First-principles data

GGA-PBEsol predicts that tetragonal AgBiTe2 (silver bismuth telluride) in I-42d, No. 122 has a ΔH_f of 0.02 eV per atom.
r2SCAN+SOC gives tetragonal Hf3B2 in P4/mbm, No. 127 a ΔH_f of -0.48 eV per atom.
GGA-PBEsol gives tetragonal AlPt8 in I4/mmm, No. 139 a ΔH_f of -0.33 eV per atom.
SCAN+rVV10 predicts that monoclinic ordered Ta0.5Nb0.5Co in P21/m, No. 11 (remark: doubtful: it includes the strain energy of another functional's geometry) has a ΔH_f of -0.16 eV per atom.
SevenNet-0 (machine-learned potential) gives monoclinic ordered Al0.5Ga0.5In3N3As in Cm, No. 8 a ΔH_f of -0.01 eV per atom.
GGA-PBEsol gives tetragonal Ga2TlAg3Se6 in I-4, No. 82 a ΔH_f of -0.32 eV per atom.
GGA-PBEsol predicts that K2SrCdSb2 in P-4m2 has a ΔH_f of -0.59 eV per atom.
LAK gives tetragonal W3Zr5 in P4/mmm, No. 123 (remark: doubtful: it includes the strain energy of another functional's geometry) a ΔH_f of 0.29 eV per atom.
r²SCAN predicts that cubic AlPdZrLi in P-43m, No. 215 has a ΔH_f of -0.54 eV per atom.
HSE predicts that Sn5S2Se2Te in R3m has a ΔH_f of -0.34 eV per atom.
RPA@r2SCAN predicts that monoclinic ordered TaPtSi0.5Ge0.5 in Pm, No. 6 has a ΔH_f of -0.44 eV per atom.
r²SCAN predicts that orthorhombic Co5Fe in Cmmm, No. 65 has a ΔH_f of -0.04 eV per atom.